PW91 gives rock-salt TmN a magnetic moment of 0.95 μB per atom.

r2SCAN meta-GGA predicts that KNaFeF5 (potassium sodium iron fluoride) (space group C2/m) has a magnetic moment of 0.00 μB per atom.

HSE06 hybrid DFT gives CuWO4 (space group P-1) (+3% biaxial strain in the (010) plane) a magnetic moment of 0.17 μB per atom.

GGA-PBE gives alpha-Co (+1.6% biaxial strain in the (0001) plane, other dimensions held) a magnetic moment of 1.62 μB per atom. In the lab, unstrained Co (P63/mmc) shows a saturation moment per atom of 1.7 μB (bulk).

SCAN gives Sr2CoWO6 (strontium cobalt tungsten oxide) (space group Fm-3m) a magnetic moment of 0.30 μB per atom.

GGA-PBE gives intermetallic MnFe3Ni12 (space group P4/mmm) a magnetic moment of 1.20 μB per atom.

GGA-PBE predicts that intermetallic SrMgNi (space group Pnma) has a magnetic moment of 0.00 μB per atom.

r2SCAN meta-GGA predicts that L12 Fe3Pd (space group Pm-3m) has a magnetic moment of 2.29 μB per atom.

GGA-PBE predicts that CrO2 (chromium oxide) (space group Pnma) (spins alternating (010) planes) has a magnetic moment of 0.00 μB per atom. Measurements on CrO2 (P42/mnm) find a saturation moment per atom of 0.677 μB (0 K).

GGA-PBE predicts that intermetallic Co4Al3Fe (space group Im-3m) has a magnetic moment of 0.63 μB per atom.

WC gives Ba2HfRuO6 (barium hafnium ruthenium oxide) (space group P4/mmm) (+1.6% biaxial strain in the (001) plane) (remark: not the ground state) a magnetic moment of 0.19 μB per atom.

r2SCAN meta-GGA gives WMo2VS8 (tungsten molybdenum vanadium sulfide) (space group P3m1) a magnetic moment of 0.08 μB per atom.